Calculated properties

HSE06 + spin-orbit coupling run on Ge/Si0.5Ge0.5 on Ge(001) finished: electron barrier from the first layer into the second = -0.338 eV, hole barrier from the first layer into the second = 0.290 eV, calculated first layer's gap = 0.716 eV, calculated second layer's gap = 0.668 eV
HSE06 + spin-orbit coupling run on ZnSe/Zn₀.₈₁₂₅Mg₀.₁₈₇₅S₀.₁₂₅Se₀.₈₇₅ heterojunction, (001) orientation, at the in-plane lattice constant of GaAs finished: electron barrier from the first layer into the second = 0.033 eV, hole barrier from the first layer into the second = 0.209 eV, calculated first layer's gap = 2.318 eV, calculated second layer's gap = 2.561 eV
HSE06 + spin-orbit coupling run on GaAs/In₀.₁₂₅Al₀.₈₇₅As₀.₆₂₅P₀.₃₇₅ heterojunction, (001) orientation, at the in-plane lattice constant of GaAs finished: electron barrier from the first layer into the second = 0.042 eV, hole barrier from the first layer into the second = 0.635 eV, calculated first layer's gap = 1.304 eV, calculated second layer's gap = 1.982 eV
HSE06 + spin-orbit coupling run on GaSb/AlAs₁₋ₓSbₓ (x = 0.8125) heterojunction, (001) orientation, at the in-plane lattice constant of InAs finished: electron barrier from the first layer into the second = 0.298 eV, hole barrier from the first layer into the second = 0.563 eV, calculated first layer's gap = 0.610 eV, calculated second layer's gap = 1.472 eV